{"formula": "AlGaS3", "sg": "Cc", "xc": "vdW-DF-cx", "remark": "doubtful: it includes the strain energy of another functional's geometry", "mixing enthalpy with respect to I41md Ga2S3 and I41md Al2S3 [meV atom⁻¹]": 2.772}